DFT results

| Formula | System | Functional | Remark | Result |
|---|---|---|---|---|
| gaseous SnH2(SiH3) | name: dihydrido(silyl)tin | r2SCAN-D4//ωB97X-D3(BJ) | not checked against measurements | vertical ionization energy 8.02 eV; adiabatic ionization energy 7.31 eV; vertical electron affinity 1.39 eV; adiabatic electron affinity 2.13 eV; anion vertical detachment energy 2.63 eV |
| atomic H adsorbed on Al-terminated RuAl(100) precovered with 7.4 Al per nm² | surface cell area 1.07 nm² | rev-vdW-DF2 | - | shortest bond from adsorbate H to surface Al 1.82 Å |
| clean GaN(10-10), strained by −3.0% in its plane | neutral C atom on N's site, 1.24 nm² cell | r2SCAN+rVV10 | - | mean length of the C atom's bonds to the host (in the top atomic layer) 1.91 Å; mean length of the C atom's bonds to the host (in the second atomic layer) 1.91 Å; mean length of the C atom's bonds to the host (in the third atomic layer) 1.96 Å; mean length of the C atom's bonds to the host (in the fourth atomic layer) 1.92 Å; mean length of the C atom's bonds to the host (in the sixth atomic layer) 1.94 Å |
| β-Si3N4(0001) with surface densities of 6.0 nm⁻² for NH2 and 6.0 nm⁻² for NH | band of the scissor of NH2 bonded to Si (6 modes per cell) at the reacting site after the step N-MoF5* + N2H4 → N-MoF4(NHNH2)* + HF (earlier: MoF6 binds at N-H and loses F as HF; one surface proton had also moved), cell area 1.5 nm² | PBEsol | such values missed their lab check in r2SCAN+rVV10; the product may have lower forms | harmonic wavenumber (intensity-weighted mean) 1500 cm-1 |